First-principles data

crystal & case & functional & remark & thermochemical threshold energy at 0 K [eV] \\
\hline
gas-phase dissociative electron attachment e⁻ + Co(acac)(CO) → Co(acac)⁻ + CO & acac: acetylacetonato & B2GP-PLYP-D3(BJ)//ωB97X-D3(BJ) & not checked against measurements & 2.06 \\